VInO$_{4}$ (I4$_{1}$/a), (114) surface / r2SCAN / surface energy 0.84 J/m2
In$_{2}$NiO$_{5}$ (C2/c) / r2SCAN+U / formation energy -1.37 eV/atom
NbO$_{2}$ (I4$_{1}$/a), (100) surface / r2SCAN / surface energy 1.24 J/m2
Ba$_{3}$TeS$_{2}$ (Pnma) / r2SCAN / density 4.56 g/cm³ / energy above competing phases 40 meV/atom / cohesive energy 4.66 eV/atom
CuPI5 (P-1) / r2SCAN+rVV10 / formation energy -0.06 eV/atom
Ir$_{2}$O$_{3}$F (P321) / r2SCAN (remark: the magnetic order is undecided) / largest atomic moment 0.10 μB / magnetisation 0.05 T / size of the spin polarisation at Fermi level 50 % / lead of parallel spins over the best other order 2 meV per magnetic atom
Y$_{9}$Sb$_{7}$O$_{24}$ (Cmm2) / r2SCAN / density 5.48 g/cm³ / energy above competing phases 45 meV/atom / cohesive energy 5.90 eV/atom
CsTe$_{3}$I (C2/m) / r2SCAN / magnetic moment 0.00 μB/atom
NbScF$_{7}$ (P2$_{1}$) / r2SCAN+rVV10 / largest atomic moment 0.50 μB / magnetisation 0.00 T / lead of parallel spins over the best other order -7 meV per magnetic atom
PKU-5 (Al4B6O15) / G₀W₀@r2SCAN / least direct gap by G0W0 from r2SCAN 9.58 eV / excess of the least direct gap over the band gap by G0W0 from r2SCAN 0.23 eV
norbergite-type Fe$_{3}$BO$_{6}$, (101) surface / r2SCAN+U / ionization potential 6.93 eV
FeThY$_{2}$C$_{3}$ (P4/mmm) / r2SCAN / formation energy -0.28 eV/atom
Fe2Co2B (P21/m) / r2SCAN (remark: the magnetic order is undecided) / largest atomic moment 3.10 μB / magnetisation 1.86 T / size of the spin polarisation at Fermi level 25 % / lead of parallel spins over the best other order 0.0 meV per magnetic atom [experiment: Fe2Co2B (amorphous): saturation magnetisation 1.499 T]
NiNbSi (Pnma), (001) surface, NSP calculation / r2SCAN / work function 4.12 eV
MnMo$_{3}$ (P4/mmm), (112) surface / r2SCAN / work function 3.97 eV
CaIr3 (Cmcm) / r2SCAN / density 14.49 g/cm³ / energy above competing phases 333 meV/atom / cohesive energy 5.94 eV/atom / states at Fermi level 0.89 per eV per atom
ordered LaSb$_{0.8}$P$_{0.2}$ (R-3m) / r2SCAN+rVV10 / formation energy -1.56 eV/atom
CrMnBaO$_{6}$ (Pmc2$_{1}$) / PET-OMat, harmonic, on a structure that the potential relaxed and DFT didn't / lowest optical phonon at Γ (negative if imaginary) by a learned potential -44 cm⁻¹ / highest phonon at Γ without the LO shift by a learned potential 961 cm⁻¹ / lowest phonon among the waves that double the cell (negative if imaginary) by a learned potential -44 cm⁻¹ / top of the phonon spectrum by a learned potential 971 cm⁻¹
Hf$_{2}$CO$_{4}$ (C2/m), NSP calculation / r2SCAN+rVV10 / theoretical band gap 0.00 eV
Mn$_{23}$Si$_{6}$ (Fm-3m) / r2SCAN / shear modulus 62 GPa / Young's modulus 155 GPa
MnO (P6$_{3}$/mmc) / r2SCAN+U / density 5.36 g/cm³ / energy above competing phases 38 meV/atom [experiment: MnO (Fm-3m): density 5.37 g/cm³ (296 K)]
Zr5Pb3Si (P63/mcm), (11-20) surface / r2SCAN / work function 3.99 eV
Nb$_{4}$TiTe$_{2}$Se$_{6}$ (P6$_{3}$/mmc) / r2SCAN / shear modulus 52 GPa / Young's modulus 125 GPa
V$_{2}$Pd$_{3}$O$_{10}$ (P4$_{2}$/mnm) / r2SCAN+rVV10 / volume 10.2 Å³/atom